DFT results

| compound | system | functional | remark | effective coordination number of Mg | mean bond length of Mg [Å] | effective coordination number of Hf | mean bond length of Hf [Å] | effective coordination number of O | mean bond length of O [Å] |
|---|---|---|---|---|---|---|---|---|---|
| tetragonal (P42/nmc) HfO2 with Mg on 3.12% of the cation sites and compensating vacancies on 1.56% of the O sites | clamped to the polar phase's (001) plane at 0% biaxial strain, in its own lowest orientation, one quasi-random Hf31MgO63 cell | r²SCAN+rVV10 | the tetragonal cell is distorted, and is tetragonal only on average; the atoms moved further after the cell was relaxed, which leaves some stress | 4.9 | 2.067 | 6.5 | 2.125 | 3.3 | 2.125 |